Simulation summary

compound	system	theory	remark	result
N on O's site in amorphous In-Ga-Zn oxide (In:Ga:Zn = 1:4:1)	at an O site originally bonded to Ga at 1.85 Å, Ga at 1.90 Å, Ga at 2.13 Å, Zn at 2.20 Å	DD-PBE0	a learned potential made the glass; not checked against measurements, and a related check on crystals missed; one site in one model; includes a lasting rearrangement of the glass	transition level below conduction band (+1/-1) 1.35 eV; transition level above valence band (+1/-1) 2.67 eV
fcc Cu Σ9 (221)[1-10] symmetrical tilt grain boundary with Al impurity	substitutional at a Cu site 3.4 Å from the GB plane, one solute per 0.77 nm²	r2SCAN	this method missed its lab check	segregation energy from a substitutional site in bulk Cu (negative if bound) 0.04 eV
bare W(110) surface	reaction Hf(NMe2)4 → C8H23HfN4* + H* (by C-H scission; Hf(NMe2)4 = tetrakis(dimethylamido)hafnium) at a full inhibitor layer of butylphosphonic acid (bound by BuPO3H2 → PC4H10O3* + ½ H2; 5.4 per nm²), 1.48 nm² supercell, gas pressure 10 Pa	transition-state theory on r²SCAN+rVV10	not checked against measurements; a structure isn't fully relaxed; from a constrained structure, not a true saddle; the final products' energy is unknown; with estimated vibrations	log10 of the net rate per site in s⁻¹, ignoring competing reactions (150 °C) -95.0; log10 of the net rate per site in s⁻¹, ignoring competing reactions (250 °C) -78.2; log10 of the net rate per site in s⁻¹, ignoring competing reactions (350 °C) -66.7
polar orthorhombic (Pca21) ZrO2 with Gd on 6.25% of the cation sites, Ga on 6.25% of the cation sites and compensating vacancies on 3.12% of the O sites	stress-free, one quasi-random Zr28Gd2Ga2O62 cell	PBEsol	not checked against measurements	lattice constant a 5.260 Å; lattice constant b 5.063 Å; lattice constant c 5.105 Å